First-principles data

[r²SCAN] WPd2Cu (P4/mmm): intraband plasma frequency = 6.05 eV, rms electron group velocity at EF = 6.58 ×10⁵ m/s, bulk resistivity × electron mean free path = 9.61 ×10⁻¹⁶ Ω m², ωp,min = 5.61 eV, maximum plasma frequency = 6.25 eV, ρλ product along the best axis = 9.01 ×10⁻¹⁶ Ω m²
[r²SCAN] Ti3TaW (C2/m): intraband plasma frequency = 2.95 eV, rms electron group velocity at EF = 2.21 ×10⁵ m/s, bulk resistivity × electron mean free path = 13.8 ×10⁻¹⁶ Ω m², ωp,min = 2.76 eV, maximum plasma frequency = 3.16 eV, ρλ product along the best axis = 12.7 ×10⁻¹⁶ Ω m²
[r²SCAN] SrIn3Al (I4mm): intraband plasma frequency = 4.19 eV, rms electron group velocity at EF = 9.60 ×10⁵ m/s, bulk resistivity × electron mean free path = 28.6 ×10⁻¹⁶ Ω m², ωp,min = 2.59 eV, maximum plasma frequency = 4.79 eV, ρλ product along the best axis = 22.6 ×10⁻¹⁶ Ω m²
[r²SCAN] Fe5Co (P-1): intraband plasma frequency = 6.17 eV, rms electron group velocity at EF = 5.59 ×10⁵ m/s, bulk resistivity × electron mean free path = 9.31 ×10⁻¹⁶ Ω m², ωp,min = 5.97 eV, maximum plasma frequency = 6.36 eV, ρλ product along the best axis = 8.76 ×10⁻¹⁶ Ω m²
[r²SCAN] Rh6Zn5Si (Immm): intraband plasma frequency = 5.94 eV, rms electron group velocity at EF = 7.26 ×10⁵ m/s, bulk resistivity × electron mean free path = 10.5 ×10⁻¹⁶ Ω m², ωp,min = 5.78 eV, maximum plasma frequency = 6.08 eV, ρλ product along the best axis = 10.3 ×10⁻¹⁶ Ω m²
[r²SCAN] CuAu6Zn3 (P2_1/m): intraband plasma frequency = 6.96 eV, rms electron group velocity at EF = 10.7 ×10⁵ m/s, bulk resistivity × electron mean free path = 11.4 ×10⁻¹⁶ Ω m², ωp,min = 6.12 eV, maximum plasma frequency = 8.26 eV, ρλ product along the best axis = 8.55 ×10⁻¹⁶ Ω m²
[r²SCAN] CaMg5Zn2 (Immm): intraband plasma frequency = 5.80 eV, rms electron group velocity at EF = 8.69 ×10⁵ m/s, bulk resistivity × electron mean free path = 13.3 ×10⁻¹⁶ Ω m², ωp,min = 5.00 eV, maximum plasma frequency = 6.39 eV, ρλ product along the best axis = 11.7 ×10⁻¹⁶ Ω m²
[r²SCAN] MgVNi2 (P4/mmm): intraband plasma frequency = 3.31 eV, rms electron group velocity at EF = 2.97 ×10⁵ m/s, bulk resistivity × electron mean free path = 16.0 ×10⁻¹⁶ Ω m², ωp,min = 3.17 eV, maximum plasma frequency = 3.56 eV, ρλ product along the best axis = 15.7 ×10⁻¹⁶ Ω m²
[r²SCAN] Y2Au15In2 (R-3m): intraband plasma frequency = 4.34 eV, rms electron group velocity at EF = 6.64 ×10⁵ m/s, bulk resistivity × electron mean free path = 18.3 ×10⁻¹⁶ Ω m², ωp,min = 4.14 eV, maximum plasma frequency = 4.44 eV, ρλ product along the best axis = 17.4 ×10⁻¹⁶ Ω m²
[r²SCAN] Hf2NiAu3Al2 (P3m1): intraband plasma frequency = 3.23 eV, rms electron group velocity at EF = 4.22 ×10⁵ m/s, bulk resistivity × electron mean free path = 21.8 ×10⁻¹⁶ Ω m², ωp,min = 1.97 eV, maximum plasma frequency = 3.70 eV, ρλ product along the best axis = 17.4 ×10⁻¹⁶ Ω m²
[r²SCAN] CaYCu2 (P4/mmm): intraband plasma frequency = 5.01 eV, rms electron group velocity at EF = 5.32 ×10⁵ m/s, bulk resistivity × electron mean free path = 11.2 ×10⁻¹⁶ Ω m², ωp,min = 4.45 eV, maximum plasma frequency = 5.27 eV, ρλ product along the best axis = 10.5 ×10⁻¹⁶ Ω m²
[r²SCAN] YIr2PdB (P4/mmm): intraband plasma frequency = 2.63 eV, rms electron group velocity at EF = 4.94 ×10⁵ m/s, bulk resistivity × electron mean free path = 38.9 ×10⁻¹⁶ Ω m², ωp,min = 2.38 eV, maximum plasma frequency = 3.06 eV, ρλ product along the best axis = 25.1 ×10⁻¹⁶ Ω m²
[r²SCAN] HfTa5Mo6 (Immm): intraband plasma frequency = 6.93 eV, rms electron group velocity at EF = 5.97 ×10⁵ m/s, bulk resistivity × electron mean free path = 6.96 ×10⁻¹⁶ Ω m², ωp,min = 6.43 eV, maximum plasma frequency = 7.66 eV, ρλ product along the best axis = 5.91 ×10⁻¹⁶ Ω m²
[r²SCAN] LaMgCuGe2 (I-4m2): intraband plasma frequency = 3.15 eV, rms electron group velocity at EF = 3.83 ×10⁵ m/s, bulk resistivity × electron mean free path = 21.7 ×10⁻¹⁶ Ω m², ωp,min = 2.93 eV, maximum plasma frequency = 3.54 eV, ρλ product along the best axis = 15.1 ×10⁻¹⁶ Ω m²
[r²SCAN] Ca2Pt4Zn3Ge (P-4m2): intraband plasma frequency = 4.42 eV, rms electron group velocity at EF = 6.42 ×10⁵ m/s, bulk resistivity × electron mean free path = 16.7 ×10⁻¹⁶ Ω m², ωp,min = 3.37 eV, maximum plasma frequency = 4.87 eV, ρλ product along the best axis = 13.9 ×10⁻¹⁶ Ω m²
[r²SCAN] Pd8SbSe2 (C2/m): intraband plasma frequency = 3.06 eV, rms electron group velocity at EF = 3.60 ×10⁵ m/s, bulk resistivity × electron mean free path = 20.4 ×10⁻¹⁶ Ω m², ωp,min = 2.63 eV, maximum plasma frequency = 3.42 eV, ρλ product along the best axis = 16.8 ×10⁻¹⁶ Ω m²
[r²SCAN] La5Zn5Ga2 (C2/m): intraband plasma frequency = 2.13 eV, rms electron group velocity at EF = 2.30 ×10⁵ m/s, bulk resistivity × electron mean free path = 27.5 ×10⁻¹⁶ Ω m², ωp,min = 1.89 eV, maximum plasma frequency = 2.49 eV, ρλ product along the best axis = 21.7 ×10⁻¹⁶ Ω m²
[r²SCAN] ScSe (P-6m2): intraband plasma frequency = 2.31 eV, rms electron group velocity at EF = 3.88 ×10⁵ m/s, bulk resistivity × electron mean free path = 37.2 ×10⁻¹⁶ Ω m², ωp,min = 2.23 eV, maximum plasma frequency = 2.47 eV, ρλ product along the best axis = 32.9 ×10⁻¹⁶ Ω m²
[r²SCAN] Y3Mg3PtCuAg (P-6): intraband plasma frequency = 3.91 eV, rms electron group velocity at EF = 4.02 ×10⁵ m/s, bulk resistivity × electron mean free path = 14.2 ×10⁻¹⁶ Ω m², ωp,min = 3.39 eV, maximum plasma frequency = 4.77 eV, ρλ product along the best axis = 9.19 ×10⁻¹⁶ Ω m²
[r²SCAN] K2NaMgF6 (Fm-3m): intraband plasma frequency = 1.14 eV, rms electron group velocity at EF = 0.92 ×10⁵ m/s, bulk resistivity × electron mean free path = 36.4 ×10⁻¹⁶ Ω m², current spin polarization = -100 %
[r²SCAN] Ba2SrIn2 (P-3m1): intraband plasma frequency = 0.95 eV, rms electron group velocity at EF = 2.72 ×10⁵ m/s, bulk resistivity × electron mean free path = 172 ×10⁻¹⁶ Ω m², ωp,min = 0.92 eV, maximum plasma frequency = 0.96 eV, ρλ product along the best axis = 167 ×10⁻¹⁶ Ω m²
[r²SCAN] Y5Cu (P4/mmm): intraband plasma frequency = 2.18 eV, rms electron group velocity at EF = 2.17 ×10⁵ m/s, bulk resistivity × electron mean free path = 24.8 ×10⁻¹⁶ Ω m², ωp,min = 1.09 eV, maximum plasma frequency = 2.55 eV, ρλ product along the best axis = 18.4 ×10⁻¹⁶ Ω m²
[r²SCAN] Sc2Cu4As5 (I4/mmm): intraband plasma frequency = 4.04 eV, rms electron group velocity at EF = 5.26 ×10⁵ m/s, bulk resistivity × electron mean free path = 19.9 ×10⁻¹⁶ Ω m², ωp,min = 1.93 eV, maximum plasma frequency = 4.75 eV, ρλ product along the best axis = 15.2 ×10⁻¹⁶ Ω m²
[r²SCAN] Mg2Au4ZnSn (R-3m): intraband plasma frequency = 6.71 eV, rms electron group velocity at EF = 11.0 ×10⁵ m/s, bulk resistivity × electron mean free path = 12.4 ×10⁻¹⁶ Ω m², ωp,min = 6.55 eV, maximum plasma frequency = 6.80 eV, ρλ product along the best axis = 12.2 ×10⁻¹⁶ Ω m²
[r²SCAN] CaLa2MgNi (P4/mmm): intraband plasma frequency = 3.34 eV, rms electron group velocity at EF = 3.67 ×10⁵ m/s, bulk resistivity × electron mean free path = 17.5 ×10⁻¹⁶ Ω m², ωp,min = 2.93 eV, maximum plasma frequency = 3.53 eV, ρλ product along the best axis = 16.6 ×10⁻¹⁶ Ω m²
[r²SCAN] Ca2PtSn (P2_1/m): intraband plasma frequency = 2.38 eV, rms electron group velocity at EF = 4.34 ×10⁵ m/s, bulk resistivity × electron mean free path = 41.8 ×10⁻¹⁶ Ω m², ωp,min = 1.04 eV, maximum plasma frequency = 3.76 eV, ρλ product along the best axis = 17.6 ×10⁻¹⁶ Ω m²
[r²SCAN+rVV10] KTh2Se6 (Immm): intraband plasma frequency = 4.00 eV, rms electron group velocity at EF = 14.6 ×10⁵ m/s, bulk resistivity × electron mean free path = 44.5 ×10⁻¹⁶ Ω m², ωp,min = 0.16 eV, maximum plasma frequency = 6.93 eV, ρλ product along the best axis = 14.8 ×10⁻¹⁶ Ω m²
[r²SCAN] Zr3Zn2In (P4/mmm): intraband plasma frequency = 3.41 eV, rms electron group velocity at EF = 3.47 ×10⁵ m/s, bulk resistivity × electron mean free path = 16.2 ×10⁻¹⁶ Ω m², ωp,min = 2.83 eV, maximum plasma frequency = 3.66 eV, ρλ product along the best axis = 13.1 ×10⁻¹⁶ Ω m²
[r²SCAN] TmFe4Si2 (Pnnm): intraband plasma frequency = 3.10 eV, rms electron group velocity at EF = 3.57 ×10⁵ m/s, bulk resistivity × electron mean free path = 20.5 ×10⁻¹⁶ Ω m², ωp,min = 2.70 eV, maximum plasma frequency = 3.49 eV, ρλ product along the best axis = 17.6 ×10⁻¹⁶ Ω m²
[r²SCAN] Ba2ScIrO6 (Fm-3m): intraband plasma frequency = 1.93 eV, rms electron group velocity at EF = 2.55 ×10⁵ m/s, bulk resistivity × electron mean free path = 36.3 ×10⁻¹⁶ Ω m², current spin polarization = -100 %
[r²SCAN] LaMg2Zn2Ga2 (R-3m): intraband plasma frequency = 3.89 eV, rms electron group velocity at EF = 7.40 ×10⁵ m/s, bulk resistivity × electron mean free path = 24.4 ×10⁻¹⁶ Ω m², ωp,min = 3.13 eV, maximum plasma frequency = 4.22 eV, ρλ product along the best axis = 21.0 ×10⁻¹⁶ Ω m²
[r²SCAN] Sc4Co2RuSn (R-3m): intraband plasma frequency = 1.24 eV, rms electron group velocity at EF = 2.19 ×10⁵ m/s, bulk resistivity × electron mean free path = 74.2 ×10⁻¹⁶ Ω m², ωp,min = 0.53 eV, maximum plasma frequency = 1.47 eV, ρλ product along the best axis = 53.3 ×10⁻¹⁶ Ω m²